First-principles data

Compound & Symmetry & Method & Intraband plasma frequency [eV] & rms electron group velocity at E$_{F}$ [×10⁵ m/s] & Interconnect figure of merit ρλ [×10⁻¹⁶ Ω m²] & Minimum plasma energy ħω_p [eV] & Maximum plasma frequency [eV] & Best-axis ρλ [×10⁻¹⁶ Ω m²] \\
\hline
monoclinic La$_{3}$NiSn$_{3}$ & C2/m & DFT-r2SCAN & 1.59 & 2.06 & 46.6 & 1.48 & 1.69 & 45.8 \\